Simulation summary

Ca3AlP3 [Pnma] | r2SCAN | Ca a-axis RMS displacement at 298 K: 0.100 angstrom | square root of the b-axis mean-square displacement of Ca at 298 K: 0.094 angstrom | u_rms of Ca along c at 298 K: 0.100 angstrom | Al a-axis RMS displacement at 298 K: 0.089 angstrom | square root of the b-axis mean-square displacement of Al at 298 K: 0.084 angstrom | u_rms of Al along c at 298 K: 0.086 angstrom
ZrGe2 [Cmcm] | r2SCAN | average linear thermal expansivity at room temperature: 10.1 ×10⁻⁶ K⁻¹ | mean α_L (300–1000 K): 10.6 ×10⁻⁶ K⁻¹ | fully quasi-harmonic thermal expansion coefficient at room temperature: 10.6 ×10⁻⁶ K⁻¹ | mean Gruneisen coefficient γ(300 K): 1.60 | thermal pressure coefficient γ_V at room temperature: 3.4 MPa/K | zero-point volume expansion: 0.40 % of volume
silver(I) cyanate (AgOCN) [P2_1/m], hole carriers | r2SCAN + SOC | thermoelectric power at 600 K and a carrier density of 1e+18 cm⁻³: 738 μV/K | thermoelectric power at 600 K and a carrier density of 1e+19 cm⁻³: 540 μV/K | thermoelectric power at 600 K and a carrier density of 1e+20 cm⁻³: 343 μV/K | thermoelectric power at 600 K and a carrier density of 1e+21 cm⁻³: 155 μV/K
NaFeGe2O6 pyroxene, at 600 K | r2SCAN+U | κ_L along a: 1.7 W/m-K | LTC along the b-axis: 1.9 W/m-K | c-axis phonon thermal conductivity k_ph: 2.4 W/m-K
Cu2Al2Se3S [C2] | r2SCAN | vibrational frequency with the highest IR intensity: 412 cm-1 | highest infrared intensity among the vibrational modes: 612 km/mol | total infrared absorption intensity: 2167 km/mol | highest polar LO phonon frequency: 448 cm-1
silver zinc iodide (Ag2ZnI4) [Pmn2_1] | r2SCAN+rVV10 | E above hull: 7 meV per atom | E_coh: 2.41 eV per atom | theoretical density: 5.38 g/cm³ | formation energy E_f calculated with spin–orbit coupling (SOC): -0.419 eV per atom
BaGeAs2 [I-42d] | r2SCAN+rVV10 and r2SCAN (remark: signs depend on the cell's orientation) | piezoelectric coefficient e14: 0.18 C/m² | piezoelectric coefficient e36: 0.77 C/m²
barium iron tantalate (Ba2FeTaO6) [Fm-3m] | HSE06 | high-frequency dielectric constant: 4.83 | index of refraction: 2.20 | double refraction: 0.000 | below-gap reflectance: 0.140 | electronic dipole polarizability: 17.9 Å³ per formula unit
BaI2 [P-62m], holes | HSE06 + SOC | thermoelectric power at 900 K and a carrier density of 1e+18 cm⁻³: 724 μV/K | thermoelectric power at 900 K and a carrier density of 1e+19 cm⁻³: 526 μV/K | thermoelectric power at 900 K and a carrier density of 1e+20 cm⁻³: 328 μV/K | thermoelectric power at 900 K and a carrier density of 1e+21 cm⁻³: 137 μV/K
Gd5Y3O12 [I2_12_12_1] | r2SCAN | specific heat at constant volume at 298 K: 0.330 J g⁻¹ K⁻¹
LaInGeS4 [P2_1] | r2SCAN+rVV10 and r2SCAN | longitudinal piezoelectric e constant maximised over direction: 0.17 C/m² | maximum longitudinal piezoelectric coefficient d_33*: 6.8 pC/N | maximum shear piezoelectric charge constant: 16.7 pC/N | magnitude of d_h: 3.3 pC/N | largest longitudinal open-circuit electric field per unit uniaxial stress: 41.5 mV m/N | maximum k_t²: 0.3 %
MgMn2O4 [I41/a] | r2SCAN+U | root-mean-square displacement of Mg along one axis at 0 K: 0.049 angstrom | root-mean-square displacement of Mn along one axis at 0 K: 0.038 angstrom | root-mean-square displacement of O along one axis at 0 K: 0.054 angstrom